At the RPBE//rev-vdW-DF2 level, Cu(dmap)2 adsorbed on Al-terminated θ-CuAl2(001) precovered with 16.4 H per nm² (1.83 nm² cell, dmap: 1-dimethylamino-2-propoxide) (remark: the same calculation in rev-vdW-DF2 missed its lab check on clean surfaces; the surface itself rearranges; a bond is so stretched that an adsorbate may be little more than its pieces; the layer rearranges into a higher form than its reference, and a lower one may exist; an adsorbed state may be short-lived; it may split as it lands; may include a further rebuilding of the surface) shows an energy of adsorption (negative = exothermic) of -0.65 eV and a shift in adsorption energy vs. the clean surface (positive if weaker) of 2.00 eV.
According to r2SCAN+rVV10, aniline adsorbed on Ge(100)-(2×1), with one SH and one H on each dimer, and every SH on the same side of the row (coverage 0.78 per nm², intact) (remark: not checked against measurements) has an adsorption energy, defined as E(adsorbate/surface) − E(surface) − E(free adsorbate) of -0.66 eV.
At the RPBE//rev-vdW-DF2 level, Ru(CH2CHCHCH2)(PhEt) adsorbed on Ru(0001) precovered with 7.5 CO per nm² (1.59 nm² cell, PhEt: ethylbenzene) (remark: the same calculation in rev-vdW-DF2 missed its lab check on clean surfaces; an adsorbate's ring lies on the surface, and has nearly left its metal; an adsorbed state may be short-lived) shows an energy of adsorption (negative = exothermic) of 3.06 eV.
At the RPBE-D3//r2SCAN+rVV10 level, O3 adsorbed on hydroxylated MgO(111), with 13.1 bridging OH per nm² (coverage 1.09 per nm², intact) (remark: not checked against measurements; its spin isn't that in which it was relaxed; the gap nearly closes, so it's sensitive to the cell and method) shows an adsorption energy, defined as E(adsorbate/surface) − E(surface) − E(free adsorbate) of -0.77 eV.
According to HSE06-D3//r2SCAN+rVV10, acetic acid adsorbed on fluorinated anatase TiO2(001), with 4.7 terminal F per nm² (coverage 0.78 per nm², intact) (remark: not checked against measurements; the real surface's reconstruction is left out) has an adsorption energy, defined as E(adsorbate/surface) − E(surface) − E(free adsorbate) of -1.21 eV.
At the r2SCAN+rVV10//rev-vdW-DF2 level, adsorbed TaCl5 on the silicon-terminated (10-12) surface of TaSi2 already bearing 6.5 CH3 per square nanometer (supercell area of 1.53 nm²) (remark: the same calculation in rev-vdW-DF2 missed its lab check on clean surfaces; the surface itself rearranges) shows an energy of adsorption (negative = exothermic) of -0.75 eV.
According to RPBE-D3//r2SCAN+rVV10, MoF6 on unpassivated GaAs(110) (adsorbed without dissociation, 0.74/nm²) (remark: the same calculation in r2SCAN+rVV10 missed its lab check) has an adsorption energy, defined as E(adsorbate/surface) − E(surface) − E(free adsorbate) of -0.47 eV.
According to r2SCAN+rVV10, adsorbed RuO4 on θ-phase TaN(0001) with every next-layer N site taken by NH (adsorbed without dissociation, 1.12/nm²) (remark: not checked against measurements; an idealized termination; a bond of the surface opens) has an adsorption energy, defined as E(adsorbate/surface) − E(surface) − E(free adsorbate) of -3.25 eV.
At the RPBE-D3//r2SCAN+rVV10 level, SiMe3(NMe2) adsorbed on bare tetragonal SrTiO3(001), SrO-ended (adsorbed without dissociation, 0.83/nm²) (remark: not checked against measurements; the real surface's reconstruction is left out) shows an adsorption energy, defined as E(adsorbate/surface) − E(surface) − E(free adsorbate) of -1.08 eV.
According to RPBE//rev-vdW-DF2, RuF5 adsorbed on the Al-terminated RuAl(100) surface precovered with 14.9 Al atoms/nm² (supercell area of 1.07 nm²) (remark: the same calculation in rev-vdW-DF2 missed its lab check on clean surfaces; the surface itself rearranges; it may split as it lands; the layer is metastable) has an energy of adsorption (negative = exothermic) of -6.09 eV and a shift in adsorption energy vs. the clean surface (positive if weaker) of 1.68 eV.
According to ωB97M-V//r2SCAN+rVV10, clean monoclinic HfO2(-111) substrate after CH3 adsorption (adsorbed without dissociation, 0.76/nm²) (remark: not checked against measurements) has an adsorption energy, defined as E(adsorbate/surface) − E(surface) − E(free adsorbate) of -0.51 eV.
At the RPBE//rev-vdW-DF2 level, a Si2Cl6 surface species on the silicon termination of C54-TiSi2(111) with N(CH3)2 preadsorbed at an areal density of 3.7 nm⁻² (supercell area of 1.36 nm²) (remark: the same calculation in rev-vdW-DF2 missed its lab check on clean surfaces) shows an energy of adsorption (negative = exothermic) of 0.31 eV and a shift in adsorption energy vs. the clean surface (positive if weaker) of -0.07 eV.
At the rev-vdW-DF2//r2SCAN+rVV10 level, CO2 on Si(100)-(2×1) with each dimer atom capped by a single F (adsorbed without dissociation, 0.85/nm²) (remark: not checked against measurements; at best metastable, as a reacted form is lower in r2SCAN+rVV10) shows an adsorption energy, defined as E(adsorbate/surface) − E(surface) − E(free adsorbate) of -0.30 eV.
According to rev-vdW-DF2, HF adsorbed on Si-terminated Mo3Si(110) precovered with 17.7 F per nm² (1.35 nm² cell) (remark: this method missed its lab check on clean surfaces; the surface itself rearranges) has an energy of adsorption (negative = exothermic) of -0.17 eV and a shift in adsorption energy vs. the clean surface (positive if weaker) of 0.07 eV.
According to rev-vdW-DF2//r2SCAN+rVV10, N atom adsorbed on bare GaP(110) (surface concentration 0.80E14 cm-2) (remark: the same calculation in r2SCAN+rVV10 missed its lab check; a bond of the surface opens) has an adsorption energy, defined as E(adsorbate/surface) − E(surface) − E(free adsorbate) of -3.87 eV and an adsorption energy per half N2 molecule consumed, free N2 as reference of 1.28 eV.
According to RPBE//rev-vdW-DF2, atomic Cl adsorbed on Al-terminated Al3Ti(110) precovered with 11.4 Cl per nm² (1.4 nm² cell) (remark: the same calculation in rev-vdW-DF2 missed its lab check on clean surfaces; the surface itself rearranges; the layer rearranges into a lower form than its reference; an adsorbed state may be short-lived; may include a further rebuilding of the surface) has an energy of adsorption (negative = exothermic) of -2.21 eV and a shift in adsorption energy vs. the clean surface (positive if weaker) of 1.12 eV.
According to rev-vdW-DF2, NO adsorbed on Mo(110) precovered with 1.1 PhMe per nm² (supercell area of 1.75 nm²) (remark: this method missed its lab check on clean surfaces) has an energy of adsorption (negative = exothermic) of -3.87 eV.
According to ωB97M-V//r2SCAN+rVV10, SiH3(NMe2) adsorbed on a free monolayer of MoSe2 (coverage 0.66 per nm², intact) (remark: not checked against measurements) has an adsorption energy, defined as E(adsorbate/surface) − E(surface) − E(free adsorbate) of -0.55 eV.
At the r2SCAN+rVV10//rev-vdW-DF2 level, AlI3 on the Al-terminated (10-11) surface of Ni2Al3 (remark: the same calculation in rev-vdW-DF2 missed its lab check; some starts fell apart, so it may be short-lived) shows an energy of adsorption (negative = exothermic) of -3.02 eV and an E_form (ref. Al(s), HI(g), H2(g)) of -5.86 eV.
According to ωB97M-V//r2SCAN+rVV10, SiH2(NEt2)2 adsorbed on fluorinated bixbyite Y2O3(111), with 3.1 bridging F per nm² (adsorbed without dissociation, 0.52/nm²) (remark: not checked against measurements) has an adsorption energy, defined as E(adsorbate/surface) − E(surface) − E(free adsorbate) of -2.11 eV.
According to rev-vdW-DF2, I adatom added to Al/Ir-terminated IrAl(110) precovered with I at 4.9 nm⁻² (supercell area of 1.02 nm²) (remark: this method missed its lab check on clean surfaces) has an energy of adsorption (negative = exothermic) of -2.35 eV and a shift in adsorption energy vs. the clean surface (positive if weaker) of 0.57 eV.
According to RPBE//rev-vdW-DF2, H2O2 adsorbed on Ir(111) precovered with 2.9 PF3 per nm² (1.03 nm² cell) (remark: the same calculation in rev-vdW-DF2 missed its lab check on clean surfaces) has an energy of adsorption (negative = exothermic) of -0.04 eV and a shift in adsorption energy vs. the clean surface (positive if weaker) of 0.03 eV.
According to ωB97M-V//r2SCAN+rVV10, BF3 adsorbate on a fluorinated m-ZrO2(-111) slab, 18.0 F atoms/nm² (adsorbed without dissociation, 0.75/nm²) (remark: not checked against measurements; the surface is metastable, as it has a lower form; a bond of the surface opens) has an adsorption energy, defined as E(adsorbate/surface) − E(surface) − E(free adsorbate) of -0.63 eV.
According to rev-vdW-DF2, Hf(NMe2)4 adsorbed on bare tetragonal W2N(001), of the β-Mo2N type (coverage 0.68 per nm², intact) (remark: the same calculation in r2SCAN+rVV10 missed its lab check; the surface is metastable, as it has a lower form) has an adsorption energy, defined as E(adsorbate/surface) − E(surface) − E(free adsorbate) of -4.20 eV.
At the r2SCAN+rVV10//rev-vdW-DF2 level, adsorbed SiH3N(CH3)2 on the silicon-terminated (10-12) surface of NbSi2 already bearing 3.9 CH3O per square nanometer (supercell area of 1.53 nm²) (remark: the same calculation in rev-vdW-DF2 missed its lab check on clean surfaces; an adsorbed state may be short-lived) shows an energy of adsorption (negative = exothermic) of -1.14 eV.
According to RPBE-D3//r2SCAN+rVV10, WF6 adsorbed on α-cristobalite SiO2(101) with 4.9 OCH3 per nm² (adsorbed without dissociation, 0.61/nm²) (remark: not checked against measurements) has an adsorption energy, defined as E(adsorbate/surface) − E(surface) − E(free adsorbate) of -0.29 eV.
At the rev-vdW-DF2 level, SiH2I2 adsorbed on Si-terminated IrSi(011) (axes b < a < c) precovered with 8.9 Cl per nm² (supercell area of 1.57 nm²) (remark: this method missed its lab check on clean surfaces; it may split as it lands) shows an energy of adsorption (negative = exothermic) of -0.42 eV.
According to HSE06-D3//r2SCAN+rVV10, RuCp2 adsorbed on bare amorphous Al2O3 (coverage 0.90 per nm², intact) (remark: not checked against measurements; one small patch, and a learned potential made the glass; a bond of the surface opens) has an adsorption energy, defined as E(adsorbate/surface) − E(surface) − E(free adsorbate) of -1.25 eV.
According to RPBE//rev-vdW-DF2, adsorbed Co(CH2CHCH2)(CO)3 on the silicon-terminated (111) surface of CoSi2 already bearing 5.4 CH3 per square nanometer (supercell area of 1.49 nm²) (remark: the same calculation in rev-vdW-DF2 missed its lab check on clean surfaces; the surface itself rearranges) has an energy of adsorption (negative = exothermic) of 0.33 eV.
According to rev-vdW-DF2//r2SCAN+rVV10, HfCp(NMe2)3 adsorbed on GaN(0001), with OH on three in four of the top Ga atoms and H2O on the rest (adsorbed without dissociation, 0.95/nm²) (remark: not checked against measurements; the slab has an unscreened polarization field; the surface is metastable, as it has a lower form) has an adsorption energy, defined as E(adsorbate/surface) − E(surface) − E(free adsorbate) of -0.64 eV.
At the r2SCAN+rVV10 level, acetic acid adsorbed on bare InAs(110) (coverage 0.64 per nm², intact) (remark: this method missed its lab check) shows an adsorption energy, defined as E(adsorbate/surface) − E(surface) − E(free adsorbate) of -1.03 eV.
At the r2SCAN+rVV10//rev-vdW-DF2 level, HCHO adsorbed on Ti5Si3(0001) exposing both Si and Ti atoms (remark: the same calculation in rev-vdW-DF2 missed its lab check; run without spin, with rev-vdW-DF2's change with spin added; the program warned about an electronic state) shows an energy of adsorption (negative = exothermic) of -3.40 eV and a formation energy relative to CH4(g), H2O(g) and H2(g) of -0.79 eV.